Calculations on Li2CdPb [F-43m] with r2SCAN meta-GGA yield a position of the reflectivity dip of 670 nm and a reflectance at the dip of 47 %.
Calculations on Ca<sub>3</sub>MgAl [Cmcm] with r2SCAN meta-GGA yield a position of the reflectivity dip of 470 nm and a reflectance at the dip of 46 %.
With r²SCAN+rVV10, we obtain for La<sub>6</sub>PSe<sub>3</sub>S<sub>2</sub> [C2/m] a position of the reflectivity dip of 570 nm and a reflectance at the dip of 11 %.
With r2SCAN meta-GGA, we obtain for BaMg<sub>4</sub>AgZn<sub>2</sub> [R-3m] a position of the reflectivity dip of 690 nm and a reflectance at the dip of 65 %.
Calculations on PdHf3S6 [R-3] with r2SCAN meta-GGA yield a position of the reflectivity dip of 540 nm and a reflectance at the dip of 25 %.
Calculations on La<sub>6</sub>Zn<sub>5</sub>Al [Cmmm] with r2SCAN meta-GGA yield a position of the reflectivity dip of 620 nm and a reflectance at the dip of 59 %.
With r2SCAN meta-GGA, we obtain for RuZn<sub>3</sub> [Pm-3m] a position of the reflectivity dip of 630 nm and a reflectance at the dip of 33 %.
Calculations on Ca3Cu2Ge4 [C2/m] with r2SCAN meta-GGA yield a position of the reflectivity dip of 570 nm and a reflectance at the dip of 39 %.
With r2SCAN meta-GGA, we obtain for Ca<sub>2</sub>Zn<sub>4</sub>Ga<sub>3</sub>Al [P-4m2] a position of the reflectivity dip of 440 nm and a reflectance at the dip of 52 %.
Calculations on Sc<sub>4</sub>CuAu<sub>2</sub>Ga [R-3m] with r2SCAN meta-GGA yield a position of the reflectivity dip of 670 nm and a reflectance at the dip of 37 %.
Calculations on Sr<sub>6</sub>Zn<sub>5</sub>Ga [Cmmm] with r2SCAN meta-GGA yield a position of the reflectivity dip of 740 nm and a reflectance at the dip of 59 %.
Calculations on BaZn<sub>2</sub>In<sub>2</sub> [I4/mmm] with r2SCAN meta-GGA yield a position of the reflectivity dip of 720 nm and a reflectance at the dip of 50 %.
Calculations on Ca<sub>2</sub>LuSe<sub>3</sub> [P-3m1] with r2SCAN meta-GGA yield a position of the reflectivity dip of 600 nm and a reflectance at the dip of 4 %.
Calculations on Sc<sub>4</sub>Ag<sub>3</sub>Au [P4/mmm] with r2SCAN meta-GGA yield a position of the reflectivity dip of 530 nm and a reflectance at the dip of 29 %.
Calculations on Ti<sub>2</sub>TaMo<sub>2</sub> [R-3m] with r2SCAN meta-GGA yield a position of the reflectivity dip of 440 nm and a reflectance at the dip of 52 %.
Calculations on Sc<sub>3</sub>NiPd [P2<sub>1</sub>/m] with r2SCAN meta-GGA yield a position of the reflectivity dip of 450 nm and a reflectance at the dip of 39 %.
With r²SCAN+rVV10, we obtain for Y<sub>6</sub>PtTe<sub>5</sub> [C2/m] a position of the reflectivity dip of 490 nm and a reflectance at the dip of 25 %.
Calculations on In<sub>3</sub>Se [Cmmm] with r²SCAN+rVV10 yield a position of the reflectivity dip of 560 nm and a reflectance at the dip of 51 %.
Calculations on MgPt<sub>6</sub>Zn<sub>8</sub> [R-3] with r2SCAN meta-GGA yield a position of the reflectivity dip of 490 nm and a reflectance at the dip of 55 %.
With r2SCAN meta-GGA, we obtain for Ca<sub>3</sub>PtIn<sub>3</sub>Si<sub>2</sub> [P-62m] a position of the reflectivity dip of 660 nm and a reflectance at the dip of 50 %.
Calculations on Ba<sub>7</sub>Pd<sub>2</sub>In<sub>2</sub> [Cmmm] with r2SCAN meta-GGA yield a position of the reflectivity dip of 400 nm and a reflectance at the dip of 35 %.
With r2SCAN meta-GGA, we obtain for Ca<sub>2</sub>YMg<sub>3</sub> [P4/mmm] a position of the reflectivity dip of 440 nm and a reflectance at the dip of 50 %.
With r2SCAN meta-GGA, we obtain for La<sub>2</sub>ZnP<sub>4</sub> [P-4m2] a position of the reflectivity dip of 600 nm and a reflectance at the dip of 31 %.
Calculations on Sr<sub>2</sub>PtGeN [P2<sub>1</sub>/m] with r2SCAN meta-GGA yield a position of the reflectivity dip of 440 nm and a reflectance at the dip of 28 %.